DFT results

Calculations on Mn2IrCo2CuAl2 (space group I222) with vdW-DF2 yield a mean density of states in a window of roughly ±0.4 eV centred on EF of 0.593 states/eV per atom, a spin polarization around the Fermi energy of 23.57 % and a largest single-site spin moment (m_max) of 2.874 μB.